First-principles data

compound, system, method, remark, "energy of molecular adsorption, with negative values meaning bound [eV]"
amorphous HfO2 surface with an OH density of 6.7 nm⁻², "tetrakis(dimethylamido)hafnium adsorbed on a full inhibitor layer of 1,2-ethanedithiol (bound by ethanedithiol + OH* → C2H5S2* + H2O; 3.3 per nm²), supercell area of 1.19 nm²", optB88-vdW//r2SCAN+rVV10, not checked against measurements; one patch of a glass that a learned potential made, -1.04
bare Cu(111), "tricarbonyl(trimethylenemethane)ruthenium adsorbed on a full inhibitor layer of isopropanol (bound by iPrOH → C3H7O* + ½ H2; 3.4 per nm²), 1.48 nm² cell", optB88-vdW//r2SCAN+rVV10, not checked against measurements, -0.67
bare Ru(0001), "bis(cyclopentadienyl)cobalt adsorbed on a full inhibitor layer of aniline (bound by aniline → C6H6N* + ½ H2; 1.9 per nm²), less one molecule per cell,, 1.57 nm² cell", optB88-vdW//r2SCAN+rVV10, not checked against measurements, -1.25
bare TiN(100), "dicarbonyl(methylcyclopentadienyl)(nitrosyl)molybdenum adsorbed on a full inhibitor layer of butanethiol (bound by BuSH → C4H9S* + ½ H2; 5.6 per nm²), 1.78 nm² cell", optB88-vdW//r2SCAN+rVV10, not checked against measurements; the reference layer relaxed to a lower form, -0.59
bare W(110), "WF6 adsorbed on a full inhibitor layer of acetic acid (bound by AcOH → C2H3O2* + ½ H2; 7.4 per nm²), less one molecule per cell,, 1.48 nm² cell", r2SCAN+rVV10, "not checked against measurements; the adsorbed precursor is ionized, so this holds only at about one per cell", -1.12
amorphous SiO2 surface with an OH density of 4.1 nm⁻², "bis(cyclopentadienyl)nickel adsorbed on a full inhibitor layer of (dimethylamino)trimethylsilane (bound by SiMe3(NMe2) + H* → SiC3H9* + C2H7N; 2.8 per nm²), less one molecule per cell,, supercell area of 1.45 nm²", ωB97M-V//r2SCAN+rVV10, not checked against measurements; one patch of a glass that a learned potential made; the slab has a lower form, -0.77